1. rock-salt ZnO: PBEsol mean electron mass 0.19 electron masses [experiment: ZnO (P63mc): electron mass = 0.24 m_e (298 K)]
2. MgPb4SSe4 (I4/m), -1% biaxial strain in the (001) plane: r2SCAN mean electron mass 0.22 electron masses
3. Tl₂LaAcTe₃Se (#12): r2SCAN mean electron mass 0.77 electron masses
4. AuKS₂ (#63): PBEsol mean electron mass 0.54 electron masses
5. Ga2S2Te (I41md), +1% uniaxial strain along [100]: HSE06 (remark: doubtful: the cell may not be fully relaxed) mean electron mass 0.43 electron masses
6. Al₂Ca₂Se₃Te₂ (#164): r2SCAN+D3(BJ) mean electron mass 0.35 electron masses
7. C₅H₁₁NO₂ (#14), at 4 GPa: r2SCAN+D3(BJ) (remark: doubtful: two programs disagree under rVV10) mean electron mass 3.95 electron masses
8. HgInTeI (P3m1), -1.6% biaxial strain in the (0001) plane: r2SCAN+D3(BJ) mean electron mass 0.15 electron masses
9. Al₂OTe₂ (#44): HSEsol mean electron mass 0.39 electron masses
10. WMg₃N₄ (#12), -0.5% biaxial strain in the (001) plane: PBEsol mean electron mass 1.11 electron masses
11. KAsSn₂O₆ (#38), at 6 GPa: TPSS mean electron mass 0.41 electron masses
12. Cs₂SH₂Br₄ (#139): HSE06 mean electron mass 0.64 electron masses
13. SO2 (Aea2), -2% uniaxial strain along [010]: rev-vdW-DF2 mean electron mass 2.46 electron masses
14. Ga2F3 (C2/m): AM05 mean electron mass 0.73 electron masses
15. Bi₂SbGaS₆ (#160), at 6 GPa: r2SCAN+D3(BJ) (remark: doubtful: the gap is so narrow that the bands may be inverted) mean electron mass 0.23 electron masses
16. InHOSe (#11): PBEsol mean electron mass 0.16 electron masses
17. C5H5NO3S (P21/c), at 3 GPa: HSE06+D3 mean electron mass 1.70 electron masses
18. C₁₀H₃₄N₄Li₂O₂₂P₄ (#2): PBEsol (remark: doubtful) mean electron mass 7.86 electron masses
19. Al₅InN₆ (#156), -3% biaxial strain in the (0001) plane, other dimensions held: PBEsol mean electron mass 0.43 electron masses
20. Zn₅Pb₃S₆Te₂ (#156), on the lattice of Cd3Zn5S6Te2: HSE06 mean electron mass 0.61 electron masses
21. GaInK₂Te₄ (#5): PBEsol mean electron mass 0.25 electron masses
22. Au2TeBr6 (R-3): HSE06+D3(BJ) mean electron mass 0.44 electron masses
23. SbGaO₃ (#99): TASK mean electron mass 0.38 electron masses
24. Pb₅Mg₃S₈ (#160): PBEsol mean electron mass 0.66 electron masses